Simulation summary

Ba3Ce2O7 in Cmc21
functional: DFT-r2SCAN
remark: without LO-TO splitting
highest zone-center phonon frequency: 663 cm-1

AgAuI2 in C2
functional: DFT-r2SCAN
energy above competing phases: 31 meV/atom

ordered Cs₀.₂Li₀.₈Cl in Amm2
functional: DFT-r2SCAN
formation energy: -2.10 eV/atom

In₂Zn₄O₇ in P6₃/mmc
functional: DFT-r2SCAN
holes' distance to the next band at their edge: 0.00 eV
electrons' least distance to the next band, among the states near their edge: 0.13 eV
holes' least distance to the next band, among the states near their edge: 0.00 eV
distance from the electrons' edge to the other spin's: 0.00 eV
distance from the holes' edge to the other spin's: 0.00 eV

TaSnCsS₅ in P1
functional: r2SCAN, of the electrons alone, at long wavelengths
birefringence: 0.571
refractive index: 2.378

SrAg₂O₂ in I4₁/amd
functional: DFT-r2SCAN
calculated Kane energy of the transition across the least direct gap: 0.00 eV
calculated height of the onset of absorption above the band gap: 0.58 eV

AuRbO₂ in Cmcm
functional: r2SCAN+rVV10
formation energy: -0.90 eV/atom

AgAsS in Pnma
functional: r2SCAN+D4
mean electron effective mass: 0.29 m_e